Calculated properties

With optB88-vdW//r2SCAN+rVV10, we obtain for the reaction RuCpEt(CO)2 → Ru(C5H5)(CO)2* + Et* (RuCpEt(CO)2 = dicarbonyl(cyclopentadienyl)(ethyl)ruthenium) on Mo(110) (clean surface) (1.12 nm² cell) (remark: not checked against measurements) a ΔE_rxn (separated reactants → adsorbed products, surface annealed) of -4.77 eV.